monoclinic Ga5Ca3 (P21/m), gallium-site germanium (Ge(Ga)) (site 1 of 3), sublattice concentration 1/20
functional: r²SCAN
unit-cell edge length a: 4.454 angstrom
unit-cell edge length b: 14.88 angstrom
c: 5.775 angstrom
mean dopant–neighbour distance over the 2 closest atoms: 2.623 angstrom
lattice volume change on a per-atom basis: -0.280 %

trigonal Cd2Pb4Se5Te(10-10) surface (P-3m1), 3.7 Å thin film
functional: r²SCAN
EA: 3.8 eV

tetragonal NiFe2Mn(100) surface (I4/mmm), 3.5 Å thin film
functional: r²SCAN
total magnetic moment per atom: 2.7 μB/atom

tetragonal Sn2Ni4Sr(101) surface (I4/mcm), 5.5 Å thin film
functional: GGA-PBEsol
workfunction: 3.7 eV